{"compound": "Ba2InNZn", "space_group": "P2_1/m, monoclinic", "method": "r2SCAN+rVV10", "magnitude of CQ(In) [MHz]": 422, "highest NQR transition frequency for In [MHz]": 68.3, "EFG tensor eigenvalue Vzz for N [×10²¹ V/m²]": 1.82, "N quadrupolar asymmetry parameter ηQ": 0.25, "magnitude of CQ(N) [MHz]": 0.899, "highest NQR transition frequency for N [MHz]": 0.729}
{"compound": "CoNb2Se6", "space_group": "C2/m, monoclinic", "method": "r2SCAN+rVV10", "magnitude of CQ(Nb) [MHz]": 19.6, "highest NQR transition frequency for Nb [MHz]": 3.25}
{"compound": "CoRuZr2", "space_group": "P4/mmm, tetragonal", "method": "r2SCAN", "magnitude of CQ(Co) [MHz]": 3.86, "highest NQR transition frequency for Co [MHz]": 0.827, "EFG tensor eigenvalue Vzz for Ru [×10²¹ V/m²]": -0.38, "Ru quadrupolar asymmetry parameter ηQ": 0.00, "magnitude of CQ(Ru) [MHz]": 4.18, "highest NQR transition frequency for Ru [MHz]": 1.25}
{"compound": "Sr2Ni4InSb3", "space_group": "P-4m2", "method": "r2SCAN", "magnitude of CQ(In) [MHz]": 178, "highest NQR transition frequency for In [MHz]": 29.7}